Computed values

Within DFT-r2SCAN, LuNiPb in P-62m, #189 is found to have a highest mode slope of 4.2 cm-1/GPa, a highest mode Gruneisen parameter of 2.34, a least Gruneisen parameter of modes from 50 cm-1 of 1.2 and a bulk modulus of 97 GPa.